First-principles data

| formula | system | functional | O–H bond length of the H with the most positive partial charge [Å] | zero-point energy [kJ/mol] | ligancy of Zn |
|---|---|---|---|---|---|
| [Zn(C₆H₆NO₆)(H₂O)₂]⁻ anion in water | distorted octahedral, singlet, ligand bound by 1 amine N and 3 carboxyl O; ligand, in any protonation state: nitrilotriacetate | B3LYP-D4/C-PCM with no outer waters | 0.971 | 471.7 | 6 |